Computed values

Formula & Symmetry & System & Functional & Remark & Result & experimental value \\
\hline
Ga₆Nb₅ & Cmmm, orthorhombic & - & PBEsol & - & DOS near E_F (about ±0.4 eV) 0.412 states/eV per atom & - \\
Cr7Se8 & C2/m & - & v2-sregTM & - & DOS near E_F (about ±0.4 eV) 0.531 states/eV per atom; spin polarisation near the Fermi level 25.51 %; largest atomic spin magnetic moment 3.253 μ_B & - \\
CaCu₆LaSc & P6/mmm, hexagonal & - & PBEsol+U & - & DOS near E_F (about ±0.4 eV) 0.616 states/eV per atom & - \\
Ni₇Pd₉ & I4/mmm, tetragonal & - & r2SCAN & doubtful: the run may have ended in a false, metastable or unconverged electronic or spin state & DOS near E_F (about ±0.4 eV) 1.256 states/eV per atom; spin polarisation near the Fermi level -16.05 %; largest atomic spin magnetic moment 1.018 μ_B & - \\
BaIrO₆Rh & P3̄1c, trigonal & - & r2SCAN-L & - & DOS near E_F (about ±0.4 eV) 0.612 states/eV per atom & - \\
Ge₄Ni₄Zr₃ & Immm, orthorhombic & +3% shear strain between [100] and [010] & AM05 & - & DOS near E_F (about ±0.4 eV) 0.446 states/eV per atom & - \\
Zr2PdAuGa2 & P3m1 & P3m1 order with 50% unlike pairs & r2SCAN & - & DOS near E_F (about ±0.4 eV) 0.537 states/eV per atom & - \\
FeO₆Sb₂ & P4₂/mnm, tetragonal & - & PBEsol & - & DOS near E_F (about ±0.4 eV) 0.236 states/eV per atom; spin polarisation near the Fermi level -83.88 %; largest atomic spin magnetic moment 3.665 μ_B & - \\
As₂Sb₂TaZr₃ & P6̄m2, hexagonal & - & HSE06 & - & DOS near E_F (about ±0.4 eV) 0.320 states/eV per atom & - \\
MnNbSe₅ & P2₁/m, monoclinic & - & r2SCAN+rVV10 & not the ground state & DOS near E_F (about ±0.4 eV) 0.304 states/eV per atom; spin polarisation near the Fermi level 59.77 %; largest atomic spin magnetic moment 3.736 μ_B & - \\
Ag₃AuHg₈Ti₄ & I4/mmm, tetragonal & - & MS0 & - & DOS near E_F (about ±0.4 eV) 0.604 states/eV per atom; spin polarisation near the Fermi level 21.11 %; largest atomic spin magnetic moment 1.334 μ_B & - \\
Sc3CoRh2Pt6 & C2/m & -3.6% biaxial strain in the (001) plane & BEEF-vdW & - & DOS near E_F (about ±0.4 eV) 0.811 states/eV per atom; spin polarisation near the Fermi level -15.84 %; largest atomic spin magnetic moment 1.525 μ_B & - \\
Fe₂Ga₅InY₈ & I4/mmm, tetragonal & - & r2SCAN+rVV10 & - & DOS near E_F (about ±0.4 eV) 0.691 states/eV per atom; spin polarisation near the Fermi level -27.87 %; largest atomic spin magnetic moment 2.683 μ_B & - \\
Al₄CoNb₂ & Cm, monoclinic & spins ferromagnetic & LDA & - & DOS near E_F (about ±0.4 eV) 0.647 states/eV per atom; spin polarisation near the Fermi level -3.55 %; largest atomic spin magnetic moment 0.295 μ_B & - \\
VSn2PtSe8 & P3m1 & +1.6% uniaxial strain along [0001], other dimensions held & rVV10 & - & DOS near E_F (about ±0.4 eV) 0.379 states/eV per atom; spin polarisation near the Fermi level 57.39 %; largest atomic spin magnetic moment 1.523 μ_B & - \\
FeMg₅Zr₆ & Immm, orthorhombic & - & r2SCAN & - & DOS near E_F (about ±0.4 eV) 0.762 states/eV per atom & - \\
La₂PPt₈ & Amm2, orthorhombic & - & PBEsol & - & DOS near E_F (about ±0.4 eV) 0.451 states/eV per atom & - \\
Pt₂S₆SeTeV₂ & Cm, monoclinic & on the lattice of Nb2Pt2S6TeSe & vdW-DF & - & DOS near E_F (about ±0.4 eV) 0.344 states/eV per atom; spin polarisation near the Fermi level 50.88 %; largest atomic spin magnetic moment 1.095 μ_B & - \\
Zr3Pd2Ni2Bi2As2 & Pm & - & HSE06 & - & DOS near E_F (about ±0.4 eV) 0.240 states/eV per atom & - \\
CoPt2Ni3Si6 & P4mm & +1% uniaxial strain along [110] & r2SCAN & - & DOS near E_F (about ±0.4 eV) 0.253 states/eV per atom; total energy per atom referenced to zero strain 1.049 meV atom⁻¹; longitudinal stress in uniaxial tension (+) or compression (−) 2.743 GPa & - \\
ReTa₄Te₁₀ & Cm, monoclinic & +2% biaxial strain in the (001) plane & HSE06 & - & DOS near E_F (about ±0.4 eV) 0.354 states/eV per atom & - \\
Co2AgCu & R-3m & spins parallel & PBEsol & - & DOS near E_F (about ±0.4 eV) 1.073 states/eV per atom; spin polarisation near the Fermi level -70.94 %; largest atomic spin magnetic moment 1.639 μ_B & - \\
Ag₃Cu₂Gd₆Zn & I4mm, tetragonal & - & HSE06 & - & DOS near E_F (about ±0.4 eV) 0.692 states/eV per atom; spin polarisation near the Fermi level 21.69 %; largest atomic spin magnetic moment 7.277 μ_B & - \\
silicon diselenide & Pa3̄, cubic & - & LDA & - & DOS near E_F (about ±0.4 eV) 0.412 states/eV per atom; energy per atom referenced to the P21/c structure 305.9 meV atom⁻¹ & - \\
Al₂Ba₃GeSi & C2/c, monoclinic & - & PBEsol & - & DOS near E_F (about ±0.4 eV) 0.526 states/eV per atom; configurational energy (Imm2 ordering taken as zero) -0.225 meV atom⁻¹ & - \\
LuMnRh2 & Pmmm & on the lattice of TiMnRh2 & PBEsol & - & DOS near E_F (about ±0.4 eV) 0.548 states/eV per atom; largest atomic spin magnetic moment 3.305 μ_B & - \\
NpSn₃ & Pm3̄m, cubic & +1.5% biaxial strain in the (001) plane & r2SCAN & - & DOS near E_F (about ±0.4 eV) 0.794 states/eV per atom; largest atomic spin magnetic moment 3.973 μ_B; total energy per atom referenced to zero strain 2.855 meV atom⁻¹; mean in-plane normal stress in the tension-positive convention 1.136 GPa & unstrained NpSn3 (Pm-3m): ordered moment 0.28 μB (for Np) \\
Al₂Co₃Mn & P3̄m1, trigonal & - & LDA & - & DOS near E_F (about ±0.4 eV) 0.670 states/eV per atom; spin polarisation near the Fermi level 54.35 %; largest atomic spin magnetic moment 2.563 μ_B & - \\
Ni₃Pt₄RuSi₄ & Pm, monoclinic & - & BEEF-vdW & - & DOS near E_F (about ±0.4 eV) 0.333 states/eV per atom & - \\
Ge₉Si₅Sn₂ & R3m, rhombohedral & - & r2SCAN & - & DOS near E_F (about ±0.4 eV) 0.066 states/eV per atom & - \\
C₁₀H₆Br₂AgI₄N₂ & P1̄, triclinic & - & r2SCAN & doubtful: a missing or small moment may come from starting with too little spin, or none & DOS near E_F (about ±0.4 eV) 0.114 states/eV per atom & - \\
GeHf₃N₂ & P6₃/mmc, hexagonal & - & PBEsol & - & DOS near E_F (about ±0.4 eV) 0.304 states/eV per atom & - \\